Calculated properties

Within GGA-PBE, caesium lithium tungstate (space group I-4) is found to have an energy of formation of -2.29 eV per atom. Within GGA-PBEsol, CoGePt5Si2 (space group Pm) is found to have an energy of formation of -0.55 eV per atom. TaPtTe4 (space group P2/m) was studied in r²SCAN (remark: doubtful: it includes the strain energy of another functional's geometry), where its energy of formation equals -0.27 eV per atom. LaNaO6Zr2 (space group Fm-3m) was studied in SevenNet-0 (machine-learned potential), where its energy of formation equals -3.02 eV per atom. Within MACE-MPA-0+D3(BJ) (machine-learned potential), AlGaO3 (space group Cm) is found to have an energy of formation of -2.65 eV per atom. Si4TaTi (space group Amm2) was studied in GGA-PBE (remark: doubtful: it includes the strain energy of another functional's geometry), where its energy of formation equals -0.40 eV per atom. Within GGA-PBEsol, CuPt-ordered InAlP2 (space group R3m) is found to have an energy of formation of -0.37 eV per atom. In2NSb (space group R3m) was studied in LDA, where its energy of formation equals 0.19 eV per atom. Ba3O7Zr2 (space group I4/mmm) was studied in GGA-PBEsol, where its energy of formation equals -3.27 eV per atom. Within PET-OMat-S (machine-learned potential), ZrVN2 (space group Pmm2) is found to have an energy of formation of -1.17 eV per atom. K3Mn2F7 (space group I4/mmm) was studied in PBE+U, where its energy of formation equals -3.02 eV per atom. Within LDA, GeSiSn3 (space group R3m) (remark: doubtful: it includes the strain energy of another functional's geometry) is found to have an energy of formation of 0.13 eV per atom. Hf2Mo2CN (space group Cmmm) was studied in MACE-MPA-0 (machine-learned potential), where its energy of formation equals -0.70 eV per atom. CO6Si2 (space group C2) was studied in LDA, where its energy of formation equals -2.51 eV per atom. BiKO6Ti2 (space group Pmm2) was studied in GGA-PBE (remark: doubtful), where its energy of formation equals -2.48 eV per atom. Within PET-OMat-S (machine-learned potential), AuCrZn2 (space group P4/mmm) (remark: not the ground state) is found to have an energy of formation of 0.03 eV per atom.